DFT results

Within LAK on r²SCAN geometries, an In atom (bonded to 5 O; 3.83 Å from the defect) at an O vacancy (charge +2; the missing O was bonded to 3 In; nearest metals In at 2.3 Å, In at 2.6 Å, In at 2.7 Å, Ga at 2.8 Å and Ga at 3.1 Å) in amorphous InGaZnO4 (cooled at 3 K/ps) (remark: such values missed their lab check, which had only other elements; a learned potential made the glass) is found to have a nuclear quadrupole interaction constant C_Q(¹¹⁵In) of 310 MHz.